Calculated properties

Compound, Symmetry, Method, Calculated E_gap [eV]
In2 Mn1 S2 Se2, R3m, DFT-HSE06, 0.1
LiSrB3S6, Cc, DFT-HSE06, 3.9
Cl5 Cs1 Pd1 Rb2, P4/mbm, DFT-HSE06, 3.4
At1 Bi1 O1, P4/nmm, DFT-HSE06, 1.5